Compound, System, Functional, Remark, Energy relative to the same capacitor with a polar film [meV per formula unit]
shorted capacitor of tetragonal (P42/nmc) HfO2 (100) between RuAl(110) electrodes, "8 cation planes thick, clamped to the polar phase's lattice, pseudocubic indices, fourfold axis in the plane along the polar phase's long axis, CsCl-type RuAl strained to fit the film, abrupt single-domain model", r²SCAN+rVV10, not checked against measurements; the film's middle turned polar, 23